First-principles data

Ti(CH3)Cl3 + SiI3 → Ti(CH3)Cl2 + SiClI3 reaction with all species adsorbed on Si-terminated TiSi2(111) in the C54 structure / harmonic transition-state theory on r2SCAN+rVV10//rev-vdW-DF2 (remark: the same calculation in rev-vdW-DF2 missed its lab check on barriers; close to its periodic image, so may depend on the cell's size; further bonds break past the saddle) / log10 of the site-normalized forward rate constant in s⁻¹ at unit coverages, 200 °C: 0.3 / log10 of the site-normalized forward rate constant in s⁻¹ at unit coverages, 300 °C: 2.6 / log10 of the site-normalized forward rate constant in s⁻¹ at unit coverages, 400 °C: 4.3